crystal; method; remark; reaction energy (each species adsorbed separately) [eV]
dissociation step *SiF(CH₃)₂ → *SiFCH₃ + *CH₃ on the (110) facet of Mo; RPBE//rev-vdW-DF2; not checked against measurements; -0.12